[r2SCAN+rVV10] (110)-oriented tetragonal Cs4PtN6 surface in I-42d: surface energy γ = 0.3 J/m2
[r2SCAN+rVV10] (010)-oriented orthorhombic AlFeCuAgTe4 surface in Pmm2: surface energy γ = 0.5 J/m2
[r²SCAN] (213)-oriented tetragonal CoFe4SiB2 surface in I4/mcm: surface energy γ = 2.3 J/m2
[r²SCAN] orthorhombic RbPO3 (rubidium metaphosphate) in Cmcm, (111) face: surface energy γ = 0.0 J/m2
[r²SCAN] La8Fe4Ti4GeAsP2N12 in Pmm2, (001) surface: surface energy γ = 1.3 J/m2
[r²SCAN] (120)-oriented orthorhombic RuNaO3 surface in Pnma: surface energy γ = 1.0 J/m2
[r²SCAN] tetragonal ScAsO4 (scandium arsenate) in I41/a, (001) face: surface energy γ = 0.8 J/m2
[r²SCAN] Ti6CrFe5N2 in R-3m, (10-14) surface: surface energy γ = 2.5 J/m2
[r2SCAN+U] (01-12)-oriented rhombohedral MoCrF6 surface in R-3: surface energy γ = 0.9 J/m2
[r2SCAN+rVV10] (11-23)-oriented hexagonal Hg3AsSe4Br surface in P63mc: surface energy γ = 0.4 J/m2
[r²SCAN] (112)-oriented orthorhombic Fe10Mo2Dy surface in Immm: surface energy γ = 2.4 J/m2
[r²SCAN] (01-15)-oriented rhombohedral Cr3NbC3 surface in R3m: surface energy γ = 2.0 J/m2